According to PBEsol, Fe6CoNi (P4/mmm) has a mixing energy relative to Fe3Co and Fe3Ni in the Fm-3m structure of -3.301 meV per atom.